DFT results

amorphous Co90Hf10 was studied in r²SCAN (remark: a learned potential made the glass; some cells are partly ordered; this method failed its lab check), where its κ_ph at 300 K equals 0.80 W/(m·K). La–O glass (40 at.% La and 60 at.% O) was studied in r2SCAN+rVV10 (remark: a learned potential made the glass), where its average La Born effective charge Z* equals 4.03 e and its average O Born effective charge Z* equals -2.68 e. Within r2SCAN+rVV10, Ge₀.₄₄As₀.₀₆Sb₀.₂Te₀.₃ glass (remark: a learned potential made the glass) is found to have a harmonic c_V at 100 K of 0.188 kJ/(kg K), a harmonic c_V at 150 K of 0.218 kJ/(kg K), a harmonic c_V at 200 K of 0.231 kJ/(kg K), a harmonic c_V at 250 K of 0.238 kJ/(kg K), a harmonic c_V at 300 K of 0.242 kJ/(kg K) and a harmonic c_V at 400 K of 0.246 kJ/(kg K). Within HSE06, the oxygen vacancy in In–Ga–Zn–O glass (14.3 at.% In, 14.3 at.% Ga, 14.3 at.% Zn and 57.1 at.% O) (site-averaged) (remark: this method failed its lab check; a learned potential made the glass; often metastable) is found to have a transition level (+2/0) above E_v of 2.85 eV and a transition level (+2/0) below E_c of -0.16 eV. amorphous LiNbO3 was studied in r2SCAN+rVV10 (remark: a learned potential made the glass), where its average Li Born effective charge Z* equals 1.19 e, its average Nb Born effective charge Z* equals 5.23 e and its average O Born effective charge Z* equals -2.14 e. Within r2SCAN with HSE06's shift, Hf₀.₈₅Mg₀.₁Al₀.₀₅O₁.₈₈ glass (remark: a learned potential made the glass) is found to have a theoretical optical band gap (Tauc) of 5.520 eV and a refractive index at 633 nm of 2.060. amorphous Sb36As14Se50 was studied in r2SCAN+rVV10 (remark: a learned potential made the glass), where its harmonic c_V at 500 K equals 0.262 kJ/(kg K) and its harmonic c_V at 600 K equals 0.263 kJ/(kg K). Within r2SCAN+rVV10, Ge₀.₁₁As₀.₀₉P₀.₁₂Se₀.₆₈ glass (remark: a learned potential made the glass) is found to have a harmonic c_V at 500 K of 0.337 kJ/(kg K) and a harmonic c_V at 600 K of 0.339 kJ/(kg K).